First-principles data

- monoclinic HfZrV2S8 (C2/m), free-standing 2D crystal, number of layers: 2: HSE06+D3(BJ) total magnetic moment per atom 0.17 μB/atom
- GaAlS3 (Cmc21), sheet, 1 layer: HSEsol E_vac − E_VBM 7.44 eV
- orthorhombic Cu4Cd2TiSnSe4Te4 (Amm2): hybrid DFT (HSE06) (remark: doubtful: it includes the strain energy of another functional's geometry) enthalpy of mixing ΔH_mix from the Fmm2 end members Cu2CdSnSe2Te2 and Cu2CdTiSe2Te2 1.646 meV/atom
- monoclinic HfTi4C2N3 (C2/m), (001)-oriented surface, film thickness 9.7 Å: hybrid DFT (HSE06) density of states within about 0.2 eV of the Fermi energy 0.254 states/eV per atom
- rhombohedral CaScS2 (R-3m), neutral vacancy on the Sc sublattice, simulation box of 28 atoms: r2SCAN+D3(BJ)-ATM density of states within about 0.4 eV of the Fermi energy 0.341 states/eV per atom
- hexagonal Ba2AgAuAs2 (P-6m2), neutral vacancy on the Ba sublattice, 24-atom supercell, elemental reference states: PET-OMat-S (machine-learned potential) formation energy E_f 3.47 eV
- tetragonal Ta2W (I4/mmm), (001)-oriented surface, film thickness 4.9 Å: mBEEF (remark: doubtful) density of states within about 0.2 eV of the Fermi energy 0.700 states/eV per atom
- monoclinic barium bismuth oxyborate (BaBiBO4) (C2/m), (001)-oriented surface, film thickness 12.8 Å: DFT-PBEsol conduction band minimum below the vacuum level 2.07 eV
- tetragonal Sc2HfCu (P4/mmm), (110)-oriented surface, film thickness 8.9 Å: hybrid DFT (HSE06) vacuum work function 3.12 eV
- dolomite-type BaB2SnO6, Nb incorporated on the Sn sublattice, 1 in every 4 substituted: DFT-PBEsol total magnetic moment per cell 0.998 μB, largest local spin magnetic moment μ_spin 0.672 μB
- monoclinic Y2NiF8 (C2/m), (001)-oriented surface, film thickness 8.6 Å: hybrid DFT (HSE06) surface energy γ 0.61 J/m2
- γ-InSe (R3m), Li substituting for Se (site 1 of 2), 1 in 14: hybrid DFT (HSE06) calculated maximum bandgap in the neighbourhood of the Fermi energy 1.173 eV, calculated E_LUMO − E_HOMO 0.000 eV; vs experiment: undoped InSe (rhombohedral, R3m): band gap = 1.32 eV (indirect)
- monoclinic Sr3Au4Al2 (C2/m), (010)-oriented surface, film thickness 9.1 Å: HISS density of states within about 0.2 eV of the Fermi energy 0.392 states/eV per atom
- ScInCrF6 (C2): DFT-PBEsol (remark: without LO-TO splitting) highest Γ-point phonon frequency 492 cm^-1
- Ba3CrN3 (P63/m): OFR2 density of states within about 0.4 eV of the Fermi energy 0.189 states/eV per atom
- tetragonal Sc3Ru2Au (P4/mmm), (101)-oriented surface, film thickness 12.3 Å: hybrid DFT (HSE06) calculated electronic band gap 0.00 eV